| compound | case | method | remark | result |
|---|---|---|---|---|
| gas-phase reaction Ir(hfac)(CO)2 → Ir(CF3)(CO)2 + CF3C(O)CHCO | hfac: hexafluoroacetylacetonate | ωB97M(2)//PBE0-D3(BJ) | the same calculation in ωB97M-V missed its lab check on main-group barriers; the saddle lies below the separated products; a bond opens before this saddle, over an unknown barrier | activation enthalpy at 298 K (one step) 253.3 kJ/mol |
| Hf(NEtMe)4 adsorbed on amorphous Al2O3 with 7.2 F per nm² | molecular adsorption, coverage 0.45 nm⁻² | r²SCAN+rVV10 | one small patch, and a learned potential made the glass; the surface is metastable, as it has a lower form; a bond of the surface opens | net charge of the adsorbed species by Bader partitioning 0.09 e; E_vac(after adsorption) − E_vac(before adsorption) -1.29 eV |
| HCl adsorbed on diamond(100)-(2×1), with one H on each dimer atom | coverage 0.99 per nm², intact | HSE06-D3//r²SCAN+rVV10 | not checked against measurements | E_ads (negative for stable adsorption) -0.17 eV |
| pseudomorphic Ru on Ir(110) | - | RPBE | the same calculation in r2SCAN+rVV10 missed its lab check on wetting | wetting energy per atom for monolayer 1 (relative to unstrained bulk metal, negative if wetting is favorable) 0.03 eV; ΔE_f (ML 2) per atom vs. unstrained bulk metal 0.10 eV; ΔE_f (ML 3) per atom vs. unstrained bulk metal 0.03 eV; first-monolayer wetting energy per unit area relative to the bulk metal (negative = wetting) 0.05 J/m2; mean adatom binding energy in the first ML, gas-phase atom reference (positive = bound) 5.94 eV; overlayer-to-subsurface energy difference per atom, E_sub − E_surf, for the first ML capped by one substrate layer -0.07 eV |